Simulation summary

amorphous B38Si32Al30 oxynitride with 25% N; r2SCAN+rVV10 (remark: a learned potential made the glass); density ρ 2.468 g/cm^3; E-modulus 96.7 GPa; average cation CN 3.67; bond length (mean) 1.631 angstrom; E$_{form}$ -2.36 eV/atom
a-Si$_{0.65}$Ca$_{0.35}$O$_{0.66}$N$_{0.66}$; r2SCAN+rVV10 (remark: a learned potential made the glass); density ρ 2.888 g/cm^3; E-modulus 114 GPa; average cation CN 4.75; bond length (mean) 2.044 angstrom; E$_{form}$ -2.16 eV/atom